First-principles data

In experiments on CdAl2Te4 (I-4), the density is 5.1 g/cm³ (defect chalcopyrite, structure assignment uncertain). With r2SCAN, we obtain for defect chalcopyrite CdAl2Te4 in I-4 a ρ_calc of 4.86 g/cm^3, an energy above the convex hull of competing phases of -22 meV atom⁻¹ and a cohesive energy of 3.06 eV/atom.

Calculations on KMgAsO4 in R-3 with r2SCAN yield a ρ_calc of 3.22 g/cm^3, an energy above the convex hull of competing phases of -50 meV atom⁻¹ and a cohesive energy of 4.55 eV/atom.